First-principles data

a free-standing (011) film of 8 cation layers cut from polar orthorhombic (Pca21) HfO2 (polar axis c, with 4 H2O taken up on each face per 37 Å² cell) was studied in r²SCAN on r²SCAN+rVV10 geometries (remark: not checked against measurements; some molecules are loosely bound and turn easily; sensitive to the arrangement of H), where its vacuum level difference between the polar faces (positive minus negative) equals -1.32 eV.

an isolated slab with 5 metal-atom layers built from bulk ferroelectric Pca21 ZrO2 in the (111) orientation (polar along c, each face carrying 1 NH3 per 46 Å² surface cell) was studied in r²SCAN+rVV10 (remark: not checked against measurements; sensitive to the arrangement of H), where its vacuum level difference between the polar faces (positive minus negative) equals -1.41 eV and its change in ionization potential relative to the bare film (from the bulk VBM, averaged over both surfaces) equals -1.39 eV.

Within r²SCAN on r²SCAN+rVV10 geometries, a free-standing (011) film of 8 cation layers cut from polar orthorhombic (Pca21) Hf0.5Zr0.5O2 (polar axis c, Hf and Zr in alternate planes, with 3 HF taken up on each face per 37 Å² cell) (remark: not checked against measurements; sensitive to the arrangement of H) is found to have a vacuum level difference between the polar faces (positive minus negative) of -1.58 eV.